DFT results

We ran r²SCAN on the (100) face of Ba2YCu5S6 in C2/m, monoclinic (Ba-terminated, with S beneath) and found that its E_surf is 0.76 J/m2.
We ran r²SCAN on the (100) face of Ca2PO3N in Pnma, orthorhombic (CaN-terminated, with a half-occupied layer of O, P and Ca beneath) and found that its E_surf is 1.29 J/m2.
We ran r²SCAN on the (010) face of Tm2Mo3Si4 in P2_1/c, monoclinic (TmMo-terminated, with Si beneath) and found that its E_surf is 2.24 J/m2.
We ran r2SCAN+rVV10 on the (110) surface of Ca5Sn2As6 in Pbam (ending in Ca over As, Ca and SnAs2) and found that its E_surf is 0.84 J/m2.
We ran r²SCAN on the (110) surface of Li2O2 in C2/m (ending in Li over O) and found that its E_surf is 0.62 J/m2.
We ran r2SCAN+rVV10 on the (101) face of CuZn2GaTe4 in I-42m, tetragonal (terminated by a half-occupied layer of Cu, with Te beneath) and found that its E_surf is 0.58 J/m2.
We ran r²SCAN on the (001) face of Cd2GeAs4 in Pnma, orthorhombic (terminated by 2 As, with 2 Cd beneath) and found that its E_surf is 0.35 J/m2.
When the (101) face of LiCa2InGe2 in Pnma, orthorhombic (Li-terminated, with LiGe beneath) is calculated with r²SCAN, the E_surf is 0.95 J/m2.